{"formula": "HfGeZrTiO8", "sg": "Pm", "xc": "optB88-vdW", "remark": "doubtful: it includes the strain energy of another functional's geometry", "formation enthalpy [eV/atom]": -3.16}
{"formula": "Sc2Al3InN6", "sg": "Cm", "xc": "GGA-PBE", "formation enthalpy [eV/atom]": -1.03}
{"formula": "wurtzite InAs", "xc": "PET-OMAD-S+D3(BJ) (machine-learned potential)", "formation enthalpy [eV/atom]": -0.12, "experiment": "InAs (F-43m): formation enthalpy -58.6 kJ/mol (298 K)"}
{"formula": "cinnabar CdTe", "sg": "P3121", "xc": "GGA-PBEsol", "formation enthalpy [eV/atom]": -0.30, "experiment": "CdTe (F-43m): formation enthalpy -92 kJ/mol (298 K)"}
{"formula": "MgZn3Sn2O8", "sg": "R-3m", "xc": "r2SCAN+D3(BJ)-ATM", "formation enthalpy [eV/atom]": -1.86}
{"formula": "CsK3Ag2Bi2", "sg": "Pm", "xc": "GGA-PBE", "formation enthalpy [eV/atom]": -0.33}
{"formula": "GeSiO4", "sg": "Pc", "xc": "GGA-PBEsol", "formation enthalpy [eV/atom]": -2.28}
{"formula": "Al7GaTe4Se4", "sg": "R3m", "xc": "PET-OMat-S+D3(BJ) (machine-learned potential)", "formation enthalpy [eV/atom]": -0.43}
{"formula": "In4AlGa3P4As4", "sg": "P1", "xc": "PET-OMat-S (machine-learned potential)", "formation enthalpy [eV/atom]": -0.30}
{"formula": "Ca4TeSe3", "sg": "Pm-3m", "xc": "r²SCAN", "remark": "doubtful: it includes the strain energy of another functional's geometry", "formation enthalpy [eV/atom]": -2.17}
{"formula": "BeCdO2", "sg": "Pmn21", "xc": "DFT-LDA", "formation enthalpy [eV/atom]": -1.98}
{"formula": "SiGe", "sg": "Cm", "xc": "PET-MAD-S 1.6 (machine-learned potential)", "formation enthalpy [eV/atom]": 0.00}
{"formula": "Nb4FeSe8", "sg": "C2/m", "xc": "GGA-PBE", "remark": "doubtful: it includes the strain energy of another functional's geometry", "formation enthalpy [eV/atom]": -0.75}
{"formula": "LiSrAlIn2P4", "sg": "P-42m", "xc": "PBE+D3", "formation enthalpy [eV/atom]": -0.56}
{"formula": "Ga3Se2S", "sg": "Cm", "case": "two-dimensional (2D) nanosheet, 1-layer slab", "xc": "GGA-PBE", "remark": "doubtful: it includes the strain energy of another functional's geometry", "formation enthalpy [eV/atom]": -0.60}
{"formula": "Sc2Sb2Se3STe2", "case": "two-dimensional (2D) nanosheet", "xc": "GGA-PBE", "formation enthalpy [eV/atom]": -0.86}
{"formula": "PtPd3Ge2Si2", "sg": "Pm", "xc": "PW91", "formation enthalpy [eV/atom]": -0.46}
{"formula": "Ta4NbVC2N4", "sg": "P3m1", "xc": "GGA-PBE", "formation enthalpy [eV/atom]": -0.83}
{"formula": "Ta2NbWO8", "sg": "P-1", "xc": "DFT-LDA", "remark": "doubtful: it includes the strain energy of another functional's geometry", "formation enthalpy [eV/atom]": -2.93}
{"formula": "Al5PAs4", "sg": "R3m", "xc": "GGA-PBE", "formation enthalpy [eV/atom]": -0.51}
{"formula": "Ga4Se3S", "sg": "Cm", "xc": "r2SCAN+D3(BJ)-ATM", "formation enthalpy [eV/atom]": -0.71}
{"formula": "Co5ZnO8", "sg": "F-43m", "xc": "RPBE", "remark": "doubtful: it includes the strain energy of another functional's geometry", "formation enthalpy [eV/atom]": -0.90}
{"formula": "SrTaNb2C6", "sg": "Cm", "xc": "GGA-PBEsol", "remark": "doubtful: it includes the strain energy of another functional's geometry", "formation enthalpy [eV/atom]": 0.14}
{"formula": "Sn3Ge6Se2S4Te3", "sg": "Cm", "xc": "PET-OMAD-S (machine-learned potential)", "formation enthalpy [eV/atom]": -0.25}
{"formula": "CsRbTiF6", "sg": "P3m1", "xc": "GGA-PBEsol", "formation enthalpy [eV/atom]": -3.29}
{"formula": "ZnGePAs", "sg": "R3m", "xc": "GGA-PBE", "formation enthalpy [eV/atom]": -0.08}
{"formula": "SnSi3O8", "sg": "Immm", "xc": "GGA-PBEsol", "formation enthalpy [eV/atom]": -2.38}
{"formula": "Pt2Co3Ni3", "sg": "C2/m", "xc": "MACE-MPA-0 (machine-learned potential)", "formation enthalpy [eV/atom]": -0.03}
{"formula": "WSSe", "sg": "R3m", "xc": "SCAN", "remark": "doubtful: it includes the strain energy of another functional's geometry", "formation enthalpy [eV/atom]": -0.67}
{"formula": "PtSSe", "sg": "P21/m", "case": "two-dimensional (2D) nanosheet, 1-layer slab", "xc": "PBE+D3(BJ)", "formation enthalpy [eV/atom]": -0.27}
{"formula": "InN", "xc": "PET-OMat-S (machine-learned potential)", "formation enthalpy [eV/atom]": 0.03, "experiment": "formation enthalpy -4.8 kcal/mol (298 K)"}
{"formula": "Hf2ZrSnO8", "sg": "Pm", "xc": "GGA-PBE", "formation enthalpy [eV/atom]": -2.91}